Calculated properties

With r2SCAN on HSE06 geometries, we obtain for C on the O site (CO) in wurtzite zinc oxide in P63mc (charge 0, spin 1, about C1 symmetry, nucleus: O with 4 Zn at 1.98 to 2.01 Å, 3.15 Å from the atom with the most spin) an integrated spin magnetization in the atom's Voronoi volume of 0.052 electrons. Calculations on MoCl5 adsorbed on a full inhibitor layer of hexanethiol (bound by HexSH + OH* → C6H13S* + H2O; 4.5 per nm²), less one molecule per cell, on a-Al2O3 slab with 7.2 surface OH per nm² (supercell area of 1.11 nm²) with HSE06-D3(BJ)//r2SCAN+rVV10 (remark: not checked against measurements; includes a rearrangement of the surface; one patch of a glass that a learned potential made; the slab has a lower form) yield a non-dissociative adsorption energy (negative if bound) of -0.91 eV. With ωB97X-D3(BJ), we obtain for gaseous W(CO)4 (name: tetracarbonyltungsten) a minimum center–ligand bond length r(W–C) of 1.930 angstrom, a center-to-ligand d_max(W–C) of 2.051 angstrom, a narrowest C–W–C angle of 87 degrees and a maximum C-W-C angle of 174 degrees. With r2SCAN+rVV10, we obtain for a top Ag atom (originally bonded to 4 Cl) on AgCl(100) (cell area 1.81 nm²) (remark: the whole slab distorted, so it may not be the real surface) an Ag Bader charge of 0.59 e and a minimum Ag-surface bond length of 2.55 angstrom. Calculations on the gas-phase dissociation RhMeF⁺ → RhF⁺ + CH3 with ωB97M-V//ωB97X-D3(BJ) (remark: not checked against measurements) yield a 0 K dissociation energy of 2.32 eV. With DFT-r2SCAN, we obtain for an O atom (bonded to 1 In and 2 Ga; 3.29 Å from the defect) at an O vacancy (charge +2; the missing O was bonded to 1 In, 1 Ga and 2 Zn; nearest metals Zn at 1.8 Å, Zn at 1.8 Å, Ga at 2.7 Å, In at 3.0 Å and Zn at 3.0 Å) in melt-quenched amorphous InGaZnO4 (quench rate 3 K/ps) (remark: such values missed their lab check; a learned potential made the glass; includes a lasting rearrangement of the glass) a C_Q(¹⁷O) of 3.63 MHz and an EFG asymmetry parameter η of 0.83. With r2SCAN+rVV10, we obtain for the reaction O-H* + Hf(MeCp)2Me(OMe) → O-Hf(MeCp)2(OMe)* + CH4 (Hf(MeCp)2Me(OMe) = methoxo(methyl)bis(methylcyclopentadienyl)hafnium) at a full inhibitor layer of bis(dimethylamino)dimethylsilane (bound by SiMe2(NMe2)2 + H* → SiC4H12N* + C2H7N; 1.7 per nm²), less one molecule per cell, on a-HfO2 slab with 6.7 surface OH per nm² (supercell area of 1.19 nm²) (remark: a spectator ligand has slipped on or left its metal; one patch of a glass that a learned potential made) a length of the reacting H–C bond in the transition-state structure of 1.44 angstrom, a length of the reacting Hf–O bond in the transition-state structure of 2.14 angstrom, a length of the reacting O–H bond in the transition-state structure of 1.18 angstrom and a length of the reacting Hf–C bond in the transition-state structure of 2.61 angstrom. With RPBE + harmonic transition-state theory on rescaled rev-vdW-DF2 geometries and vibrations, we obtain for outward diffusion of N at the Mo(111) surface (1.9 N atoms/nm², from its most stable site up to 2.15 Å deep to that on the surface) a log₁₀[k(200 °C)/s⁻¹] of -1.1, a log₁₀[k(300 °C)/s⁻¹] of 1.3 and a log₁₀[k(400 °C)/s⁻¹] of 3.1. Calculations on an isolated Cu atom dissolved in a-SiOₓ of composition x = 1.5 (mean over the most stable site of each cell) with DFT-r2SCAN (remark: not checked against measurements; the glass is a bond-switching model) yield an E(+/0) - E_VBM of 1.61 eV and an E(0/-) - E_VBM of 2.07 eV. With DFT-r2SCAN, we obtain for an O atom (bonded to 1 In, 1 Ga and 1 Zn; 2.54 Å from the defect) at an O vacancy (charge 0; the missing O was bonded to 3 Ga; nearest metals Ga at 1.4 Å, Ga at 1.7 Å, Ga at 1.9 Å, Zn at 3.5 Å and Zn at 3.5 Å) in amorphous oxide with a metal composition of In:Ga:Zn = 1:3:2 (remark: not checked against measurements; a learned potential made the glass; with the core hole its sign may differ) an initial-state ΔBE(O 1s) vs. the O mean in the defect-free film of -0.18 eV and a defect-induced initial-state shift in the O 1s binding energy of the same atom of 0.00 eV. With r2SCAN+rVV10, we obtain for the reaction C6H6 → C6H5* + H* (by C-H scission) on Cu(111) (clean surface) (supercell area of 0.88 nm²) a QTAIM charge of the reacting C atom at the transition state of -0.26 e and a QTAIM charge of the reacting H atom at the transition state of -0.07 e. Calculations on one O adatom on unsupported puckered single-layer SnS with DFT-HSE06 (remark: such sites, shapes and spins missed their lab check) yield a net magnetic moment from spin at q = -1 of 1 μ_B, a dNN(O–Sn), q = -1 of 1.97 angstrom, a perpendicular height of the O atom above the sheet's outermost atomic plane for q = -1 of 1.42 angstrom, a Bader partial charge on the O atom, cell charge -1 of -1.27 e, a net magnetic moment from spin at q = -2 of 0.0 μ_B and a dNN(O–Sn), q = -2 of 1.99 angstrom. With RPBE//rev-vdW-DF2, we obtain for Ir adlayer on IrSi(011) with Si termination, indexed with b < a < c (A = 1.57 nm²) (remark: not checked against measurements; at best metastable in rev-vdW-DF2; lies above a mixture of thinner and denser layers in rev-vdW-DF2; may be far too high, as forms that rebuild the surface were set aside) an integral formation energy per adsorbate at 15.3 nm⁻², Ir(s) reference of 0.48 eV. With ωB97M-V/SMD//B3LYP-D4, we obtain for Ge–Si bond oxidation in Ge(SiH3)(OH)2-SiH3 (SiGe cluster model) by aqueous HOCl (extra explicit H2O: 3, etchant: 1 mol/L, path: alternative to lowest found, mechanism: multistep oxidation) (remark: this method missed its lab check; ωB97M-V's barriers for Ge and SiGe are far above those from measured etch rates) a free energy of activation ΔG_act (25 °C, max. rise from reactants or any prior minimum) of 70.6 kJ mol⁻¹. Calculations on Y on the Ti site (YTi) in tetragonal lead titanate in P4mm with DD-RSH-CAM (remark: not converged with the cell's size; this method missed its lab check) yield an E(0/-) - E_VBM of 0.45 eV and an E_CBM - E(0/-) of 3.43 eV. Calculations on a regular Si-Si bond with added S near the interface of SiO2 on Si(001) (model 2) (1.9 Å into the Si from interface 1) with DFT-r2SCAN (remark: one site in one model; not checked against measurements) yield an E_bind of S (isolated-atom reference, positive = stable against loss of the atom), same charge +2 with and without the atom of 3.97 eV and an E_bind of S (isolated-atom reference, positive = stable against loss of the atom), same charge +1 with and without the atom of 4.12 eV. Calculations on the reaction OH* + PhSH → SPh* + H2O (PhSH = benzenethiol) on a-SiO2 slab with 4.1 surface OH per nm² (1.45 nm² periodic slab, gas held at 10 Pa) with transition-state theory on rev-vdW-DF2//r2SCAN+rVV10 (remark: this method missed its lab check on sticking probabilities; one patch of a glass that a learned potential made; the slab has a lower form) yield a log10 of the net turnover frequency in s⁻¹ at 150 °C, neglecting competing reactions of -13.8, a log10 of the net turnover frequency in s⁻¹ at 250 °C, neglecting competing reactions of -11.6, a log10 of the net turnover frequency in s⁻¹ at 350 °C, neglecting competing reactions of -10.1 and a log10 of the net turnover frequency in s⁻¹ at 450 °C, neglecting competing reactions of -9.0. With DFT-r2SCAN, we obtain for Li on the In site (LiIn) in c-indium oxide (most stable configuration of each charge state) (remark: not checked against measurements) a lowest eigenvalue of the elastic dipole tensor in charge state -2, with the Fermi level at the VBM (positive for lattice expansion) of -0.9 eV, an intermediate principal component of the defect elastic dipole in charge state -2, Fermi energy at the valence-band maximum, positive for a defect that expands the host of -0.1 eV and a largest principal value of the elastic dipole tensor in charge state -2 with the Fermi level at the VBM (positive for lattice expansion) of 0.4 eV. Calculations on the aqueous oxidation of the Si-Si bond of Si(OH)-Si at a corner of a ten-atom cage cut from silicon and capped with H, as on a (111) face (a cluster model of silicon) by HO2⁻ (3 additional explicit water molecules, 1 M etchant, stepwise oxidation) with ωB97M-V/SMD//B3LYP-D4 (remark: this method missed its lab check; the change with temperature is unreliable) yield a free energy of activation ΔG_act (80 °C, max. rise from reactants or any prior minimum) of 37.2 kJ mol⁻¹ and a log10 of the pseudo-first-order Eyring rate constant per bond in s⁻¹ at 80 °C and 1 mol/L etchant of 7.4. Calculations on a surface Ru atom (bonded to 9 Ru, and to N of the adsorbate; 0.1 Å above the adsorbate-free surface's top heavy atom) beside the adsorbed product of the step NH3 → NH2* + H* (NH3 dissociates at a bond to H) on bare Ru(0001) (coverage 0.99 per nm²) with r2SCAN+rVV10 (remark: the product may have lower forms) yield a lower end of the Ru–Ru bond-length range of 2.61 angstrom, a max. Ru-Ru bond distance of 2.74 angstrom and a d(Ru–N_ads) of 2.09 angstrom. Calculations on the ligand transfer F* + SiCl4 → Cl* + SiFCl3, which hands Cl to a top Zr atom (originally bonded to 5 F and 3 O) on fluorinated monoclinic ZrO2(-111), with 18.0 F per nm² (1.33 nm² cell) with r2SCAN+rVV10 (remark: not checked against measurements; includes a rearrangement after desorption; the starting site has a lower form; the surface is metastable, as it has a lower form) yield a desorption energy of the product molecule of -0.06 eV. Calculations on Cl on the C site neighboring a vacancy on the Si sublattice (ClC–VSi) in 4H-silicon carbide (4H crystal, complex on hexagonal (h) silicon and cubic (k) carbon sites, Q = +2, electron spin 3/2, roughly Cs geometry) with DD-PBE0 on HSE06 geometries (remark: such values missed their lab check; a state with opposed spins is lower; the ground state is unsure; not corrected for spin contamination; values under 150 MHz may be the supercell's) yield a spin-spin contribution to the zero-field splitting D of 1262 MHz and a magnitude of the spin-spin contribution to the fine-structure parameter E of 8 MHz. With r2SCAN ΔSCF on r2SCAN+rVV10 geometries, we obtain for an F atom (bonded to Ta, and to Al of the surface) of intact adsorbed TaF5 on bare RuAl(110) (coverage 1.00 per nm²) (remark: its lab check passed, but had no case like this) a F 1s core-electron binding energy (CEBE) from EF on a scale anchored to one measured line of 684.72 eV. Calculations on an interstitial Ti atom (Ti_i) in diamond cubic silicon in Fd-3m (q = +1, S = 3/2, approximately Td symmetry) with r2SCAN on HSE06 geometries yield a net spin magnetization summed over all Si sites of 1.53 electrons and a net spin magnetization summed over all Ti sites of 1.47 electrons.